DFT results

Q: What does PBE give for orthorhombic LaZrNO2 in No. 51?
A: The average electron effective mass is 0.51 m₀.

Q: What does PBEsol give for HfSiO4 in P-421m (at 5 GPa)?
A: The average electron effective mass is 1.58 m₀.

Q: What does WC give for tetragonal yttrium tantalate in No. 119 (remark: doubtful)?
A: The average electron effective mass is 0.48 m₀.

Q: What does PBE+D3(BJ) give for monoclinic In4Ga4P5As3 in No. 8 (uniaxial strain ε = +1.6% along [010])?
A: The average electron effective mass is 0.05 m₀.